Simulation summary

We ran ωB97M-V/SMD//B3LYP-D4 on Ge–Si bond cleavage in GeH(OH)2-SiH3 (a cluster model of SiGe) by F⁻ in aqueous solution (microsolvated by 3 extra waters, 1 mol/L etchant, associative route) (remark: this method missed its lab check) and found that its electronic energy of the pre-reaction complex with respect to the separated reactants is -51.3 kJ mol⁻¹, its electronic energy ΔE of the first TS (formation of the germanium-fluorine bond) with the isolated reactants as zero is -28.3 kJ mol⁻¹, its ΔE_elec of the first intermediate (adduct) vs. separated reactants is -38.0 kJ mol⁻¹, its Eel(TS2, Ge–Si cleavage) − Eel(separated reactants) is 64.0 kJ mol⁻¹, its ΔEel(separated reactants → IM2, bond broken and new group on the central atom) is 59.9 kJ mol⁻¹ and its ΔEel of the H-transfer transition state TS3 vs. separated reactants is 72.7 kJ mol⁻¹.